Cd4TeSeS2 (I-42m) was studied in DD-RSH-CAM with spin-orbit coupling, where its theoretical smallest vertical gap relative to the band gap E_g, both from DD-RSH-CAM equals 0.00 eV.
Within DD-RSH-CAM with spin-orbit coupling, zinc-blende GaN (F-43m) is found to have a theoretical smallest vertical gap relative to the band gap E_g, both from DD-RSH-CAM of 0.00 eV.
Within DD-RSH-CAM with spin-orbit coupling, CdBe3Te4 (I-42m) is found to have a theoretical smallest vertical gap relative to the band gap E_g, both from DD-RSH-CAM of 0.00 eV.
Within DD-RSH-CAM with spin-orbit coupling, Hg3ZnF4 (P21/c) is found to have a theoretical smallest vertical gap relative to the band gap E_g, both from DD-RSH-CAM of 0.39 eV.